(100) Pd₂SeS₃ surface [P2₁, #4], 11.5 Å thick film by r2SCAN+rVV10 -> electron affinity 4.68 eV
Hf2TiN2 [C2/m] by DFT-HSE06 -> calculated E_g 0.00 eV
K₂H₂VOF₅ [C2/c, #15] by SOGGA11 -> highest spin moment of any atom 1.827 μB
LiNbO3-type ReLiO₃, neutral Re on the Li site (Re_Li), 40-atom host supercell, chemical potentials taken from the elemental phases by PET-MAD-S 1.6 (machine-learned potential) -> defect formation enthalpy ΔH_f 3.85 eV